formula; space group; case; functional; first bright exciton energy with spin-orbit correction [eV]
In2(PCl3)(PF6)2; R3, No. 146; gap: G0W0; derived from HSE06, and from the Bethe-Salpeter equation (on r2SCAN's bands, from G0W0's gap), with any spin-orbit correction; 5.50
BaSbO3; Fm-3m, No. 225; -; derived from HSE06, and from the Bethe-Salpeter equation (on r2SCAN's bands, from G0W0's gap), with any spin-orbit correction; 2.80
Na3TlF6; R3, No. 146; gap: G0W0; derived from HSE06, and from the Bethe-Salpeter equation (on r2SCAN's bands, from G0W0's gap), with any spin-orbit correction; 5.68
LiDy4MgHfTaO12; P-1; gap: G0W0; derived from HSE06, and from the Bethe-Salpeter equation (on r2SCAN's bands, from G0W0's gap), with any spin-orbit correction; 5.58
Li2MgTaNb3O8; R-3m; gap: G0W0; the Bethe-Salpeter equation (on r2SCAN's bands, from G0W0's gap), with any spin-orbit correction; 2.32
HfTi3O8; P-4m2, No. 115; gap: G0W0; derived from HSE06+D3, and from the Bethe-Salpeter equation (on r2SCAN's bands, from G0W0's gap), with any spin-orbit correction; 3.91
Ba3Sn2O6; R3c, No. 161; gap: G0W0; the Bethe-Salpeter equation (on r2SCAN's bands, from G0W0's gap), with any spin-orbit correction; 3.32
SiO(SeO3); C2/m, No. 12; -; derived from HSE06, and from the Bethe-Salpeter equation (on r2SCAN's bands, from G0W0's gap), with any spin-orbit correction; 5.19
Rb7Na3Er4(IO3)F21; R3; -; derived from HSE06, and from the Bethe-Salpeter equation (on r2SCAN's bands, from G0W0's gap), with any spin-orbit correction; 6.16
Na3TaO4; C2/c, No. 15; gap: G0W0; derived from the Bethe-Salpeter equation (on r2SCAN's bands, from G0W0's gap), with any spin-orbit correction; 5.76